Relaxed structures from a DFT study of the reaction O-InEt2* + H2O → O-InEt(OH)* + C2H6 (co-reactant's ligand exchange; following O-H* + InEt3 → O-InEt2* + C2H6; the grafted In is bonded to one O and two OH of the surface) on hydroxylated β-Ga2O3(010), with 5.8 terminal OH and 5.8 bridging OH per nm²

They can include metastable forms and reference structures, such as a clean host or a free molecule. Learned potentials proposed many of the starting structures, and made any amorphous part.

A slab (C2Ga48H37InO89), relaxed in r2SCAN+rVV10 with the first 64 atoms held:
177
Lattice="11.595 0 0 -2.9132 11.8541 0 0 0 27.5" pbc="T T F"
H 0.086 2.013 6
H 5.876 2.017 6.003
H 3.481 5.823 6.08
H 9.279 5.826 6.08
H 0.776 6.104 6.14
H 6.575 6.106 6.142
H 3.143 9.469 6.338
H 8.938 9.467 6.337
O 2.661 6.245 6.366
O 8.458 6.245 6.366
O -0.102 5.953 6.536
O 5.697 5.956 6.538
O 2.764 10.25 6.752
O 8.56 10.249 6.75
O -0.211 1.915 6.909
O 5.583 1.913 6.912
H -0.789 7.461 7.334
H 5.008 7.463 7.335
H 4.661 0.448 7.402
H 10.461 0.448 7.402
H -1.98 11.414 7.382
H 3.818 11.414 7.382
H 4.384 3.201 7.571
H 10.173 3.206 7.567
Ga 0.117 4.928 8.009
Ga 5.914 4.929 8.009
Ga 2.827 6.977 7.999
Ga 8.624 6.977 8
O 1.466 0.061 8.066
O 7.262 0.062 8.067
O -1.32 7.886 8.054
O 4.476 7.888 8.054
O 1.3 11.826 8.138
O 7.098 11.827 8.137
O 1.547 3.789 8.156
O 7.344 3.789 8.156
O 4.306 3.982 8.152
O 10.102 3.982 8.155
O 1.374 8.075 8.206
O 7.172 8.075 8.206
Ga 1.709 9.922 8.244
Ga 7.506 9.922 8.244
Ga 1.116 1.959 8.26
Ga 6.912 1.959 8.261
Ga 2.921 4.041 9.534
Ga 8.717 4.042 9.535
Ga 4.236 1.048 9.644
Ga 10.034 1.049 9.644
O 2.686 2.036 9.598
O 8.483 2.036 9.598
O 0.06 5.902 9.586
O 5.857 5.903 9.587
O 2.857 5.961 9.554
O 8.654 5.961 9.554
Ga -0.03 7.827 9.558
Ga 5.768 7.827 9.558
O 0.17 9.834 9.603
O 5.967 9.835 9.604
Ga -1.381 10.825 9.586
Ga 4.416 10.825 9.586
O 2.834 9.941 9.747
O 8.632 9.941 9.747
O 0.026 1.931 9.768
O 5.823 1.93 9.769
O -1.286 7.875 11.044
O 1.541 3.855 11.134
O 7.337 3.857 11.133
O 4.147 3.985 11.054
O 9.936 3.986 11.074
Ga -0.045 4.837 11.073
Ga 5.763 4.847 11.083
Ga 2.903 6.997 11.073
Ga 8.696 7.006 11.067
O 4.505 7.883 11.051
O 1.332 8.004 11.14
O 7.126 8.01 11.133
O 4.394 11.823 11.146
O 4.275 0.043 11.184
O 10.075 0.045 11.183
Ga 1.327 1.875 11.22
Ga 7.126 1.885 11.216
Ga 1.551 9.987 11.206
Ga 7.348 9.987 11.207
O -1.4 11.817 11.155
O 8.571 2.065 12.644
Ga 2.975 4.047 12.565
Ga 8.769 4.059 12.617
O 0.049 5.883 12.589
O 5.824 5.901 12.593
O 2.834 5.97 12.603
O 8.608 5.979 12.589
Ga -0.107 7.802 12.561
Ga 5.676 7.813 12.572
O 0.103 9.793 12.643
O 5.897 9.794 12.632
Ga 4.349 1.07 12.717
Ga 10.147 1.077 12.713
O 0.162 1.945 12.74
O 5.958 1.937 12.74
O 2.769 2.061 12.653
O 2.721 9.915 12.731
O 8.521 9.928 12.731
Ga -1.468 10.806 12.703
Ga 4.327 10.803 12.682
O 4.258 3.992 14.026
O -1.374 7.851 14.024
O 9.987 4.069 14.116
Ga 0.014 4.858 14.105
Ga 5.853 4.887 14.132
Ga 2.855 6.98 14.141
Ga 8.632 6.971 14.125
O 4.427 7.873 14.095
O 7.08 7.97 14.143
O 4.279 0.02 14.23
O 10.098 0.032 14.221
Ga 7.231 1.908 14.221
O 1.59 3.886 14.185
O 7.406 3.911 14.152
O 1.272 7.941 14.176
Ga 1.456 9.951 14.209
Ga 7.254 9.98 14.21
O 4.374 11.822 14.214
Ga 1.404 1.891 14.258
O -1.431 11.827 14.252
Ga 3.166 3.991 15.516
Ga 5.676 7.822 15.525
Ga -0.27 7.871 15.53
O 2.821 2.138 15.61
O 8.6 2.116 15.586
O 5.724 5.914 15.616
O 0.067 9.718 15.58
O 5.851 9.731 15.563
O 5.9 1.93 15.72
O 0.053 1.952 15.677
Ga 8.83 4.036 15.715
O 0.168 5.944 15.651
O 2.761 5.897 15.675
O 8.645 6.022 15.705
O 2.762 9.852 15.724
O 8.551 9.896 15.728
Ga 4.256 1.016 15.787
Ga 10.032 1.024 15.782
Ga -1.394 10.806 15.796
Ga 4.391 10.796 15.75
H 1.807 5.942 15.929
H -0.1 2.786 16.177
H -0.361 5.411 16.329
H 6.456 1.505 16.408
H 9.19 6.518 16.376
H 2.215 10.219 16.449
H 8.012 10.3 16.448
O 10.438 4.082 16.81
O -1.254 7.566 17.067
O 4.052 4.094 17.184
O 7.566 4.098 17.189
O 4.422 0.038 17.306
O 4.358 11.813 17.269
O 7.28 11.841 17.264
O 5.59 7.639 17.385
O -1.231 11.51 17.446
H 7.434 3.189 17.481
H -1.582 8.365 17.49
In 5.831 5.372 17.616
H 0.892 0.143 17.706
H 3.98 3.28 17.691
H 10.214 4.11 17.745
H 0.614 11.721 17.656
H 3.505 11.694 17.716
H 6.405 11.734 17.666
H 5.756 8.421 17.917
C 5.925 5.365 19.767
H 8.092 5.541 19.892
H 7.253 7.083 19.955
H 5.872 4.324 20.096
H 5.029 5.87 20.134
C 7.197 6.039 20.271
H 7.254 6.028 21.363

A slab (C2Ga48H37InO89), relaxed in r2SCAN+rVV10 with the first 64 atoms held:
177
Lattice="11.595 0 0 -2.9132 11.8541 0 0 0 27.5" pbc="T T F"
H 0.086 2.013 6
H 5.876 2.017 6.003
H 3.481 5.823 6.08
H 9.279 5.826 6.08
H 0.776 6.104 6.14
H 6.575 6.106 6.142
H 3.143 9.469 6.338
H 8.938 9.467 6.337
O 2.661 6.245 6.366
O 8.458 6.245 6.366
O -0.102 5.953 6.536
O 5.697 5.956 6.538
O 2.764 10.25 6.752
O 8.56 10.249 6.75
O -0.211 1.915 6.909
O 5.583 1.913 6.912
H -0.789 7.461 7.334
H 5.008 7.463 7.335
H 4.661 0.448 7.402
H 10.461 0.448 7.402
H -1.98 11.414 7.382
H 3.818 11.414 7.382
H 4.384 3.201 7.571
H 10.173 3.206 7.567
Ga 0.117 4.928 8.009
Ga 5.914 4.929 8.009
Ga 2.827 6.977 7.999
Ga 8.624 6.977 8
O 1.466 0.061 8.066
O 7.262 0.062 8.067
O -1.32 7.886 8.054
O 4.476 7.888 8.054
O 1.3 11.826 8.138
O 7.098 11.827 8.137
O 1.547 3.789 8.156
O 7.344 3.789 8.156
O 4.306 3.982 8.152
O 10.102 3.982 8.155
O 1.374 8.075 8.206
O 7.172 8.075 8.206
Ga 1.709 9.922 8.244
Ga 7.506 9.922 8.244
Ga 1.116 1.959 8.26
Ga 6.912 1.959 8.261
Ga 2.921 4.041 9.534
Ga 8.717 4.042 9.535
Ga 4.236 1.048 9.644
Ga 10.034 1.049 9.644
O 2.686 2.036 9.598
O 8.483 2.036 9.598
O 0.06 5.902 9.586
O 5.857 5.903 9.587
O 2.857 5.961 9.554
O 8.654 5.961 9.554
Ga -0.03 7.827 9.558
Ga 5.768 7.827 9.558
O 0.17 9.834 9.603
O 5.967 9.835 9.604
Ga -1.381 10.825 9.586
Ga 4.416 10.825 9.586
O 2.834 9.941 9.747
O 8.632 9.941 9.747
O 0.026 1.931 9.768
O 5.823 1.93 9.769
O -1.286 7.876 11.044
O 1.54 3.854 11.134
O 7.336 3.856 11.133
O 4.147 3.985 11.054
O 9.935 3.986 11.074
Ga -0.045 4.837 11.072
Ga 5.763 4.847 11.084
Ga 2.903 6.996 11.073
Ga 8.696 7.006 11.067
O 4.504 7.883 11.051
O 1.332 8.004 11.14
O 7.126 8.01 11.134
O 4.394 11.823 11.147
O 4.276 0.043 11.184
O 10.075 0.044 11.183
Ga 1.327 1.875 11.221
Ga 7.126 1.884 11.217
Ga 1.55 9.987 11.207
Ga 7.35 9.987 11.209
O -1.401 11.817 11.156
O 8.571 2.065 12.645
Ga 2.975 4.047 12.565
Ga 8.769 4.059 12.617
O 0.049 5.882 12.589
O 5.825 5.901 12.594
O 2.833 5.97 12.603
O 8.608 5.98 12.589
Ga -0.107 7.8 12.56
Ga 5.674 7.813 12.574
O 0.103 9.793 12.643
O 5.896 9.794 12.634
Ga 4.348 1.069 12.717
Ga 10.146 1.076 12.714
O 0.161 1.943 12.741
O 5.958 1.935 12.741
O 2.769 2.06 12.652
O 2.721 9.914 12.731
O 8.52 9.928 12.732
Ga -1.467 10.805 12.703
Ga 4.327 10.803 12.684
O 4.257 3.993 14.024
O -1.373 7.852 14.024
O 9.986 4.067 14.116
Ga 0.013 4.856 14.104
Ga 5.853 4.887 14.133
Ga 2.855 6.979 14.141
Ga 8.632 6.973 14.124
O 4.427 7.871 14.097
O 7.08 7.97 14.144
O 4.279 0.019 14.229
O 10.096 0.032 14.223
Ga 7.23 1.907 14.222
O 1.59 3.886 14.184
O 7.406 3.911 14.152
O 1.273 7.941 14.174
Ga 1.457 9.95 14.209
Ga 7.252 9.98 14.212
O 4.373 11.821 14.217
Ga 1.402 1.89 14.259
O -1.432 11.825 14.252
Ga 3.165 3.989 15.515
Ga 5.677 7.821 15.527
Ga -0.268 7.871 15.529
O 2.819 2.135 15.605
O 8.597 2.115 15.587
O 0.167 5.942 15.65
O 5.727 5.916 15.617
O 0.068 9.718 15.579
O 5.851 9.729 15.568
O 5.895 1.934 15.716
O 0.05 1.953 15.678
Ga 8.828 4.036 15.715
O 2.761 5.897 15.676
O 8.645 6.023 15.704
O 2.763 9.85 15.724
O 8.55 9.895 15.728
Ga 4.254 1.014 15.785
Ga 10.03 1.023 15.784
Ga -1.394 10.804 15.796
Ga 4.391 10.796 15.755
H 1.807 5.942 15.929
H -0.106 2.788 16.177
H -0.363 5.411 16.327
H 6.451 1.521 16.41
H 9.187 6.519 16.376
H 8.012 10.296 16.45
H 2.215 10.214 16.45
O 10.433 4.079 16.811
O -1.245 7.567 17.071
O 4.052 4.089 17.176
O 7.564 4.101 17.188
O 4.424 0.043 17.307
O 4.357 11.808 17.277
O 7.278 11.842 17.266
O 5.6 7.632 17.392
O -1.228 11.506 17.446
H 7.441 3.194 17.486
H -1.557 8.367 17.502
In 5.829 5.377 17.62
H 0.899 0.144 17.708
H 4.003 3.262 17.667
H 10.209 4.112 17.746
H 0.615 11.723 17.655
H 3.498 11.701 17.716
H 6.404 11.735 17.67
H 5.762 8.406 17.936
H 6.439 3.115 19.816
C 5.83 5.215 19.766
H 4.696 3.358 19.943
H 6.778 5.634 20.11
C 5.667 3.77 20.231
H 5.031 5.851 20.15
H 5.734 3.688 21.32

A slab (C2Ga48H37InO89), relaxed in r2SCAN+rVV10 with the first 64 atoms held:
177
Lattice="11.595 0 0 -2.9132 11.8541 0 0 0 27.5" pbc="T T F"
H 0.086 2.013 6
H 5.876 2.017 6.003
H 3.481 5.823 6.08
H 9.279 5.826 6.08
H 0.776 6.104 6.14
H 6.575 6.106 6.142
H 3.143 9.469 6.338
H 8.938 9.467 6.337
O 2.661 6.245 6.366
O 8.458 6.245 6.366
O -0.102 5.953 6.536
O 5.697 5.956 6.538
O 2.764 10.25 6.752
O 8.56 10.249 6.75
O -0.211 1.915 6.909
O 5.583 1.913 6.912
H -0.789 7.461 7.334
H 5.008 7.463 7.335
H 4.661 0.448 7.402
H 10.461 0.448 7.402
H -1.98 11.414 7.382
H 3.818 11.414 7.382
H 4.384 3.201 7.571
H 10.173 3.206 7.567
Ga 0.117 4.928 8.009
Ga 5.914 4.929 8.009
Ga 2.827 6.977 7.999
Ga 8.624 6.977 8
O 1.466 0.061 8.066
O 7.262 0.062 8.067
O -1.32 7.886 8.054
O 4.476 7.888 8.054
O 1.3 11.826 8.138
O 7.098 11.827 8.137
O 1.547 3.789 8.156
O 7.344 3.789 8.156
O 4.306 3.982 8.152
O 10.102 3.982 8.155
O 1.374 8.075 8.206
O 7.172 8.075 8.206
Ga 1.709 9.922 8.244
Ga 7.506 9.922 8.244
Ga 1.116 1.959 8.26
Ga 6.912 1.959 8.261
Ga 2.921 4.041 9.534
Ga 8.717 4.042 9.535
Ga 4.236 1.048 9.644
Ga 10.034 1.049 9.644
O 2.686 2.036 9.598
O 8.483 2.036 9.598
O 0.06 5.902 9.586
O 5.857 5.903 9.587
O 2.857 5.961 9.554
O 8.654 5.961 9.554
Ga -0.03 7.827 9.558
Ga 5.768 7.827 9.558
O 0.17 9.834 9.603
O 5.967 9.835 9.604
Ga -1.381 10.825 9.586
Ga 4.416 10.825 9.586
O 2.834 9.941 9.747
O 8.632 9.941 9.747
O 0.026 1.931 9.768
O 5.823 1.93 9.769
O -1.286 7.876 11.043
O 1.541 3.855 11.133
O 7.337 3.857 11.132
O 4.148 3.986 11.053
O 9.936 3.986 11.074
Ga -0.045 4.837 11.073
Ga 5.763 4.848 11.084
Ga 2.903 6.997 11.073
Ga 8.696 7.006 11.066
O 4.505 7.883 11.051
O 1.332 8.004 11.139
O 7.126 8.01 11.133
O 4.393 11.823 11.146
O 4.276 0.043 11.184
O 10.075 0.045 11.182
Ga 1.327 1.874 11.22
Ga 7.127 1.885 11.216
Ga 1.551 9.987 11.206
Ga 7.347 9.987 11.207
O -1.401 11.817 11.155
O 8.57 2.065 12.644
Ga 2.974 4.047 12.563
Ga 8.768 4.06 12.616
O 0.049 5.884 12.59
O 5.825 5.901 12.594
O 2.834 5.971 12.603
O 8.608 5.98 12.588
Ga -0.107 7.802 12.561
Ga 5.676 7.812 12.574
O 0.103 9.793 12.643
O 5.897 9.794 12.633
Ga 4.348 1.07 12.717
Ga 10.146 1.077 12.713
O 0.161 1.944 12.739
O 5.959 1.934 12.74
O 2.768 2.061 12.651
O 2.721 9.915 12.731
O 8.52 9.928 12.731
Ga -1.468 10.805 12.702
Ga 4.327 10.802 12.683
O 4.257 3.993 14.023
O -1.374 7.852 14.023
O 9.986 4.068 14.115
Ga 0.013 4.858 14.106
Ga 5.852 4.887 14.134
Ga 2.854 6.981 14.141
Ga 8.632 6.972 14.124
O 4.427 7.872 14.097
O 7.08 7.97 14.143
O 4.281 0.02 14.229
O 10.097 0.032 14.221
Ga 7.231 1.907 14.221
O 1.589 3.886 14.184
O 7.406 3.912 14.152
O 1.272 7.942 14.175
Ga 1.455 9.952 14.209
Ga 7.253 9.98 14.209
O 4.373 11.821 14.215
Ga 1.403 1.891 14.257
O -1.433 11.826 14.25
Ga 3.164 3.989 15.514
Ga 5.678 7.822 15.527
Ga -0.27 7.872 15.53
O 2.82 2.135 15.605
O 8.598 2.116 15.586
O 5.726 5.915 15.618
O 0.067 9.72 15.58
O 5.85 9.73 15.565
O 5.899 1.932 15.716
O 0.051 1.952 15.676
Ga 8.828 4.035 15.712
O 0.166 5.943 15.651
O 2.761 5.897 15.674
O 8.643 6.022 15.703
O 2.762 9.851 15.724
O 8.551 9.896 15.728
Ga 4.256 1.016 15.786
Ga 10.031 1.024 15.783
Ga -1.394 10.807 15.796
Ga 4.391 10.796 15.752
H 1.807 5.943 15.929
H -0.103 2.786 16.176
H -0.363 5.41 16.328
H 6.455 1.517 16.41
H 9.188 6.516 16.374
H 8.012 10.299 16.448
H 2.215 10.215 16.451
O 10.434 4.081 16.811
O -1.252 7.567 17.068
O 4.052 4.088 17.175
O 7.564 4.102 17.19
O 4.424 0.046 17.309
O 4.361 11.811 17.272
O 7.278 11.842 17.264
O 5.606 7.634 17.39
O -1.23 11.512 17.444
H 7.437 3.196 17.491
H -1.587 8.369 17.481
In 5.834 5.376 17.619
H 0.894 0.148 17.704
H 3.98 3.271 17.68
H 10.211 4.111 17.746
H 0.615 11.728 17.658
H 3.506 11.699 17.718
H 6.403 11.735 17.666
H 5.776 8.411 17.928
H 5.444 3.064 19.835
C 5.766 5.227 19.766
H 7.129 3.545 20
H 4.756 5.522 20.058
H 6.453 5.968 20.178
C 6.106 3.824 20.259
H 6.018 3.747 21.347

A slab (C2Ga48H37InO89), relaxed in r2SCAN+rVV10 with the first 64 atoms held:
177
Lattice="11.595 0 0 -2.9132 11.8541 0 0 0 27.5" pbc="T T F"
H 0.086 2.013 6
H 5.876 2.017 6.003
H 3.481 5.823 6.08
H 9.279 5.826 6.08
H 0.776 6.104 6.14
H 6.575 6.106 6.142
H 3.143 9.469 6.338
H 8.938 9.467 6.337
O 2.661 6.245 6.366
O 8.458 6.245 6.366
O -0.102 5.953 6.536
O 5.697 5.956 6.538
O 2.764 10.25 6.752
O 8.56 10.249 6.75
O -0.211 1.915 6.909
O 5.583 1.913 6.912
H -0.789 7.461 7.334
H 5.008 7.463 7.335
H 4.661 0.448 7.402
H 10.461 0.448 7.402
H -1.98 11.414 7.382
H 3.818 11.414 7.382
H 4.384 3.201 7.571
H 10.173 3.206 7.567
Ga 0.117 4.928 8.009
Ga 5.914 4.929 8.009
Ga 2.827 6.977 7.999
Ga 8.624 6.977 8
O 1.466 0.061 8.066
O 7.262 0.062 8.067
O -1.32 7.886 8.054
O 4.476 7.888 8.054
O 1.3 11.826 8.138
O 7.098 11.827 8.137
O 1.547 3.789 8.156
O 7.344 3.789 8.156
O 4.306 3.982 8.152
O 10.102 3.982 8.155
O 1.374 8.075 8.206
O 7.172 8.075 8.206
Ga 1.709 9.922 8.244
Ga 7.506 9.922 8.244
Ga 1.116 1.959 8.26
Ga 6.912 1.959 8.261
Ga 2.921 4.041 9.534
Ga 8.717 4.042 9.535
Ga 4.236 1.048 9.644
Ga 10.034 1.049 9.644
O 2.686 2.036 9.598
O 8.483 2.036 9.598
O 0.06 5.902 9.586
O 5.857 5.903 9.587
O 2.857 5.961 9.554
O 8.654 5.961 9.554
Ga -0.03 7.827 9.558
Ga 5.768 7.827 9.558
O 0.17 9.834 9.603
O 5.967 9.835 9.604
Ga -1.381 10.825 9.586
Ga 4.416 10.825 9.586
O 2.834 9.941 9.747
O 8.632 9.941 9.747
O 0.026 1.931 9.768
O 5.823 1.93 9.769
O -1.285 7.877 11.045
O 4.505 7.884 11.047
O 1.538 3.855 11.132
O 7.339 3.854 11.131
O 4.147 3.985 11.051
O 9.937 3.984 11.073
Ga -0.046 4.84 11.074
Ga 5.764 4.843 11.08
Ga 2.901 7.004 11.068
Ga 8.698 7.006 11.068
O 1.33 8.01 11.141
O 7.127 8.009 11.131
O 4.272 0.046 11.189
O 10.077 0.044 11.182
Ga 1.328 1.874 11.22
Ga 7.129 1.879 11.212
Ga 1.551 9.991 11.21
Ga 7.346 9.987 11.207
O -1.4 11.817 11.155
O 4.396 11.816 11.152
O 8.573 2.059 12.643
Ga 2.967 4.054 12.555
Ga 8.768 4.056 12.613
O 0.042 5.886 12.592
O 5.827 5.898 12.588
O 2.819 5.976 12.593
O 8.613 5.976 12.587
Ga -0.111 7.807 12.566
Ga 5.679 7.81 12.567
O 5.897 9.791 12.63
Ga 4.351 1.075 12.724
Ga 10.149 1.072 12.715
O 0.162 1.944 12.738
O 5.966 1.928 12.73
O 2.77 2.065 12.655
O 0.102 9.798 12.653
O 2.715 9.923 12.737
O 8.523 9.924 12.729
Ga -1.47 10.809 12.704
Ga 4.328 10.8 12.696
O 4.237 4.029 14.015
O -1.382 7.844 14.03
O 7.41 3.916 14.149
O 9.981 4.066 14.12
Ga 0.003 4.859 14.106
Ga 5.849 4.884 14.127
Ga 2.842 6.98 14.133
Ga 8.627 6.957 14.13
O 4.419 7.861 14.078
O 7.079 7.958 14.137
O 10.1 0.024 14.22
Ga 7.239 1.883 14.215
O 1.579 3.891 14.179
O 1.262 7.942 14.18
Ga 1.459 9.968 14.221
Ga 7.264 9.97 14.21
O 4.363 11.81 14.239
O 4.295 0.044 14.255
Ga 1.4 1.893 14.256
O -1.425 11.83 14.251
Ga 3.146 3.995 15.501
Ga 5.651 7.825 15.511
Ga -0.274 7.879 15.531
O 5.867 9.716 15.543
O 5.836 2.047 15.583
O 2.801 2.149 15.616
O 8.602 2.1 15.571
O 5.745 5.915 15.618
O 0.074 9.725 15.591
O 0.04 1.956 15.668
Ga 8.796 4.013 15.697
O 0.154 5.937 15.66
O 2.753 5.902 15.674
O 8.625 6 15.714
O 2.774 9.846 15.71
O 8.567 9.896 15.731
Ga 10.028 1.008 15.787
Ga 4.265 1.055 15.803
Ga -1.385 10.819 15.803
Ga 4.411 10.788 15.785
H 1.802 5.951 15.937
H -0.105 2.781 16.178
H 6.212 2.563 16.319
H -0.386 5.425 16.334
H 9.185 6.49 16.375
H 8.025 10.307 16.447
H 2.25 10.163 16.469
O 10.359 4.076 16.842
O 7.36 3.968 17.091
O -1.26 7.563 17.066
O 4.054 4.09 17.169
O 4.486 0.141 17.344
O 7.309 11.834 17.267
O 5.408 7.649 17.363
O -1.204 11.542 17.441
O 4.511 11.524 17.428
H -1.61 8.362 17.471
In 5.773 5.42 17.627
H 0.907 0.153 17.708
H 3.9 3.323 17.73
H 6.43 11.689 17.655
H 0.687 11.791 17.697
H 3.633 11.802 17.727
H 7.617 3.34 17.775
H 10.17 4.131 17.782
H 5.505 8.442 17.896
C 5.839 5.373 19.778
H 5.945 4.327 20.075
H 3.688 5.492 20.119
H 6.752 5.886 20.086
H 4.492 7.053 20.115
C 4.605 6.008 20.412
H 4.658 5.982 21.504

A slab (C2Ga48H37InO89), relaxed in r2SCAN+rVV10 with the first 64 atoms held:
177
Lattice="11.595 0 0 -2.9132 11.8541 0 0 0 27.5" pbc="T T F"
H 0.086 2.013 6
H 5.876 2.017 6.003
H 3.481 5.823 6.08
H 9.279 5.826 6.08
H 0.776 6.104 6.14
H 6.575 6.106 6.142
H 3.143 9.469 6.338
H 8.938 9.467 6.337
O 2.661 6.245 6.366
O 8.458 6.245 6.366
O -0.102 5.953 6.536
O 5.697 5.956 6.538
O 2.764 10.25 6.752
O 8.56 10.249 6.75
O -0.211 1.915 6.909
O 5.583 1.913 6.912
H -0.789 7.461 7.334
H 5.008 7.463 7.335
H 4.661 0.448 7.402
H 10.461 0.448 7.402
H -1.98 11.414 7.382
H 3.818 11.414 7.382
H 4.384 3.201 7.571
H 10.173 3.206 7.567
Ga 0.117 4.928 8.009
Ga 5.914 4.929 8.009
Ga 2.827 6.977 7.999
Ga 8.624 6.977 8
O 1.466 0.061 8.066
O 7.262 0.062 8.067
O -1.32 7.886 8.054
O 4.476 7.888 8.054
O 1.3 11.826 8.138
O 7.098 11.827 8.137
O 1.547 3.789 8.156
O 7.344 3.789 8.156
O 4.306 3.982 8.152
O 10.102 3.982 8.155
O 1.374 8.075 8.206
O 7.172 8.075 8.206
Ga 1.709 9.922 8.244
Ga 7.506 9.922 8.244
Ga 1.116 1.959 8.26
Ga 6.912 1.959 8.261
Ga 2.921 4.041 9.534
Ga 8.717 4.042 9.535
Ga 4.236 1.048 9.644
Ga 10.034 1.049 9.644
O 2.686 2.036 9.598
O 8.483 2.036 9.598
O 0.06 5.902 9.586
O 5.857 5.903 9.587
O 2.857 5.961 9.554
O 8.654 5.961 9.554
Ga -0.03 7.827 9.558
Ga 5.768 7.827 9.558
O 0.17 9.834 9.603
O 5.967 9.835 9.604
Ga -1.381 10.825 9.586
Ga 4.416 10.825 9.586
O 2.834 9.941 9.747
O 8.632 9.941 9.747
O 0.026 1.931 9.768
O 5.823 1.93 9.769
O 1.541 3.857 11.134
O 7.335 3.852 11.123
O 4.149 3.987 11.054
O 9.945 3.974 11.051
Ga -0.042 4.839 11.068
Ga 5.761 4.855 11.086
Ga 2.909 6.997 11.081
Ga 8.699 7.014 11.064
O -1.281 7.88 11.054
O 4.518 7.873 11.065
O 1.336 8.005 11.142
O 7.129 8.012 11.137
O 4.275 0.041 11.181
O 10.07 0.042 11.182
Ga 1.325 1.873 11.217
Ga 7.125 1.872 11.21
Ga 1.55 9.982 11.204
Ga 7.347 9.984 11.214
O -1.398 11.817 11.153
O 4.391 11.816 11.151
O 2.762 2.063 12.642
O 8.565 2.056 12.646
Ga 2.977 4.056 12.564
Ga 8.756 4.051 12.554
O 0.057 5.895 12.575
O 5.841 5.885 12.606
O 2.844 5.982 12.62
O 8.634 5.968 12.575
Ga -0.107 7.81 12.583
Ga 5.683 7.807 12.612
O 0.097 9.796 12.64
O 5.898 9.804 12.648
Ga 4.338 1.077 12.707
Ga 10.142 1.061 12.72
O 0.156 1.928 12.733
O 5.953 1.934 12.729
O 2.717 9.919 12.734
O 8.513 9.946 12.744
Ga -1.472 10.811 12.704
Ga 4.325 10.801 12.695
O 4.249 3.965 14.031
O 10.046 4.024 14.014
O 7.403 3.884 14.133
Ga 0.048 4.88 14.085
Ga 5.839 4.872 14.144
Ga 8.628 6.957 14.121
O -1.369 7.824 14.073
O 4.472 7.871 14.127
O 7.091 7.966 14.126
O 4.291 0.047 14.228
Ga 1.398 1.885 14.243
Ga 7.199 1.893 14.213
O 1.585 3.87 14.167
Ga 2.885 7.021 14.159
O 1.27 7.943 14.188
Ga 1.445 9.97 14.203
Ga 7.242 9.971 14.228
O -1.439 11.835 14.248
O 4.365 11.82 14.238
O 10.063 0.045 14.251
Ga 3.126 3.989 15.505
Ga 8.941 4.001 15.511
O 0.059 9.766 15.535
O 2.799 2.134 15.613
O 8.546 2.157 15.629
O 0.102 5.913 15.648
O 2.716 5.878 15.634
O 5.669 5.86 15.637
O 8.6 5.878 15.634
Ga 5.729 7.812 15.647
Ga -0.246 7.89 15.576
O 5.863 9.717 15.616
O 0.02 1.955 15.659
O 5.872 2.003 15.721
O 2.742 9.866 15.706
O 8.539 9.928 15.739
Ga 4.25 1.03 15.787
Ga 9.99 1.039 15.812
Ga -1.404 10.821 15.8
Ga 4.386 10.767 15.769
H 1.783 5.95 15.935
H -0.029 2.728 16.248
H -0.457 5.449 16.327
H 8.042 6.404 16.328
H 6.439 1.673 16.443
H 2.199 10.204 16.445
H 8 10.34 16.453
O 10.267 4.028 16.866
O 7.129 7.364 17.016
O 4.437 7.597 17.189
O 10.172 0.019 17.295
O 4.433 0.088 17.324
O 3.832 4.173 17.251
O -0.852 7.741 17.281
O 4.373 11.74 17.309
H 7.656 8.074 17.397
O -1.219 11.518 17.453
H 0.892 0.113 17.745
H 3.93 3.338 17.719
In 5.36 5.735 17.674
H -0.791 8.587 17.736
H 3.485 11.722 17.7
H 6.383 11.734 17.69
H 0.625 11.767 17.672
H 9.973 4.215 17.761
H 4.581 8.295 17.837
H 6.133 2.783 18.8
H 7.371 4.988 19.222
C 6.3 4.878 19.406
C 5.914 3.424 19.658
H 4.851 3.32 19.886
H 6.066 5.51 20.265
H 6.464 3.013 20.509
